{"formula": "Ba2TiPoO6", "sg": "No. 148", "xc": "r2SCANh", "calculated band gap [eV]": 3.16}
{"formula": "SrNi3O6", "sg": "No. 63", "xc": "r²SCAN", "calculated band gap [eV]": 0.61}
{"formula": "NaBiHf2O6", "sg": "No. 26", "xc": "DD-RSH-CAM with spin-orbit coupling", "calculated band gap [eV]": 5.14}
{"formula": "Cs2HgSn", "sg": "Cmcm", "xc": "HSE06", "calculated band gap [eV]": 0.54}